| formula | symmetry | system | method | isotropic surface stress f (tensile positive) [N/m] |
|---|---|---|---|---|
| VRh | Cmmm, orthorhombic | (0 1 0) surface, top layer Rh, then 2 V | DFT (r2SCAN) | 1.4 |